When wurtzite GaN co-doped with Ca (25% of cation sites) and Ta (12.5% of cation sites) (no applied stress, one quasirandom Ga₃₀Ca₁₂Ta₆N₄₈ supercell, single-domain homogeneous reversal by way of the h-BN-type structure) is calculated with r2SCAN+rVV10 (remark: not checked against measurements), the ΔEsw (switching barrier) is 215.6 meV per formula unit, the energy of the polarization-reversed state with respect to the starting state, for a fixed dopant arrangement is 12.5 meV per formula unit and the half the switched polarization along c is 117.3 μC/cm². We ran LAK ΔSCF on r2SCAN geometries on an O atom (neighbours Ga at 1.84 Å (which has 4 O), Zn at 1.90 Å (3 O), Zn at 1.93 Å (4 O); 2.49 Å from the defect) at an O vacancy holding one H (charge +1; as H on metal; the missing O was bonded to 1 Ga and 3 Zn; nearest metals Zn at 1.5 Å, Zn at 2.1 Å, Zn at 2.1 Å, Ga at 2.4 Å and Zn at 3.4 Å) in amorphous ternary oxide containing gallium and zinc in a mole ratio of 1 to 5 (remark: not checked against measurements; a learned potential made the glass; without the cell's charged background, about 0.2 eV higher per unit of positive charge) and found that its O 1s XPS binding energy shift vs. the mean over O atoms in the defect-free film is 0.13 eV.